compound, symmetry, method, result
BaCa2C2O6F2, "Cmcm, #63", r2SCAN with spin–orbit coupling, valence spin splitting 0.00 meV; valence spin splitting coefficient α 0.00 eV Å; conduction spin splitting 0.00 meV; conduction spin splitting coefficient α 0.00 eV Å
Al2MnH5, "I4mm, #107", r2SCAN with spin–orbit coupling, valence spin splitting 0.00 meV; valence spin splitting coefficient α 0.08 eV Å; conduction spin splitting 12 meV
C16H15N3O, "P-1, #2", r2SCAN with spin–orbit coupling, valence spin splitting 0.00 meV; valence spin splitting coefficient α 0.00 eV Å; conduction spin splitting 0.00 meV; conduction spin splitting coefficient α 0.00 eV Å
CaAu2SiTe4, I222, r2SCAN with spin–orbit coupling, valence spin splitting 57 meV; valence spin splitting coefficient α 0.42 eV Å; conduction spin splitting 0.00 meV; conduction spin splitting coefficient α 0.06 eV Å
Ga2NaRbH8, "R-3, #148", r2SCAN with spin–orbit coupling, valence spin splitting 0.00 meV; valence spin splitting coefficient α 0.00 eV Å; conduction spin splitting 0.00 meV; conduction spin splitting coefficient α 0.00 eV Å
SrLi4Br6, "Cmcm, #63", r2SCAN with spin–orbit coupling, valence spin splitting 0.00 meV; valence spin splitting coefficient α 0.00 eV Å; conduction spin splitting 0.00 meV; conduction spin splitting coefficient α 0.00 eV Å
CsAtCl2, "R-3m, #166", r2SCAN with spin–orbit coupling, valence spin splitting 0.00 meV; valence spin splitting coefficient α 0.00 eV Å; conduction spin splitting 0.00 meV; conduction spin splitting coefficient α 0.00 eV Å
BiMgO2F, P4mm, r2SCAN with spin–orbit coupling, valence spin splitting 27 meV; valence spin splitting coefficient α 0.39 eV Å; conduction spin splitting 150 meV; conduction spin splitting coefficient α 1.3 eV Å
Zn2CaF6, "C2/m, #12", r2SCAN with spin–orbit coupling, valence spin splitting 0.00 meV; valence spin splitting coefficient α 0.00 eV Å; conduction spin splitting 0.00 meV; conduction spin splitting coefficient α 0.00 eV Å
AgXeF9, "I4/m, #87", r2SCAN with spin–orbit coupling, valence spin splitting 0.00 meV; valence spin splitting coefficient α 0.00 eV Å; conduction spin splitting 0.00 meV; conduction spin splitting coefficient α 0.00 eV Å
TiZnSiO5, "Cc, #9", r2SCAN with spin–orbit coupling, valence spin splitting 0.00 meV; conduction spin splitting 0.00 meV
GaCsTe2, "C2/c, #15", r2SCAN with spin–orbit coupling, valence spin splitting 0.00 meV; valence spin splitting coefficient α 0.00 eV Å; conduction spin splitting 0.00 meV; conduction spin splitting coefficient α 0.00 eV Å
Ca2Ta2O7, P21, r2SCAN with spin–orbit coupling, valence spin splitting 0.00 meV; conduction spin splitting 0.00 meV; conduction spin splitting coefficient α 0.13 eV Å
Sr2YTaO6, C2/m, r2SCAN with spin–orbit coupling, valence spin splitting 0.00 meV; valence spin splitting coefficient α 0.00 eV Å; conduction spin splitting 0.00 meV; conduction spin splitting coefficient α 0.00 eV Å
LiTeO2Br, "P2_1/m, #11", r2SCAN with spin–orbit coupling, valence spin splitting 0.00 meV; valence spin splitting coefficient α 0.00 eV Å; conduction spin splitting 0.00 meV; conduction spin splitting coefficient α 0.00 eV Å
MgRb2H3F, "Immm, #71", r2SCAN with spin–orbit coupling, valence spin splitting 0.00 meV; valence spin splitting coefficient α 0.00 eV Å; conduction spin splitting 0.00 meV; conduction spin splitting coefficient α 0.00 eV Å
CaSn3(P2O7)2, P21/c, r2SCAN with spin–orbit coupling, valence spin splitting 0.00 meV; valence spin splitting coefficient α 0.00 eV Å; conduction spin splitting 0.00 meV; conduction spin splitting coefficient α 0.00 eV Å
Sr2BiAlS5, Cmc21, r2SCAN with spin–orbit coupling, valence spin splitting 4 meV; conduction spin splitting 16 meV; conduction spin splitting coefficient α 0.29 eV Å
Sn2Mg2BaO7, "I4/mmm, #139", r2SCAN with spin–orbit coupling, valence spin splitting 0.00 meV; valence spin splitting coefficient α 0.00 eV Å; conduction spin splitting 0.00 meV; conduction spin splitting coefficient α 0.00 eV Å
IrBa2H5, "I4mm, #107", r2SCAN with spin–orbit coupling, valence spin splitting 43 meV; conduction spin splitting 0.00 meV
Ga2K2As2O7, "Imm2, #44", r2SCAN with spin–orbit coupling, valence spin splitting 1 meV; conduction spin splitting 3 meV; conduction spin splitting coefficient α 0.09 eV Å
InPaBr6, C2/m, r2SCAN with spin–orbit coupling, valence spin splitting 0.00 meV; valence spin splitting coefficient α 0.00 eV Å; conduction spin splitting 0.00 meV; conduction spin splitting coefficient α 0.00 eV Å
Ca2SrPo3, "Immm, #71", r2SCAN with spin–orbit coupling, valence spin splitting 0.00 meV; valence spin splitting coefficient α 0.00 eV Å; conduction spin splitting 0.00 meV; conduction spin splitting coefficient α 0.00 eV Å
RaH2SiP4O14, "P-1, #2", r2SCAN with spin–orbit coupling, valence spin splitting 0.00 meV; valence spin splitting coefficient α 0.00 eV Å; conduction spin splitting 0.00 meV; conduction spin splitting coefficient α 0.00 eV Å